Computed values

Task: estimate the rev-vdW-DF2 result for the band of the symmetric C-H stretch of CH3 bonded to O (one mode per cell) at the reacting site after the step O-H* + Hf(MeCp)2Me(OMe) → O-Hf(MeCp)Me(OMe)* + MeCpH on α-cristobalite SiO2(101) with 4.9 single silanols per nm² (1.6 nm² cell) (remark: such values missed their lab check in r2SCAN+rVV10; the product may have lower forms).
Answer: harmonic wavenumber 2911 cm-1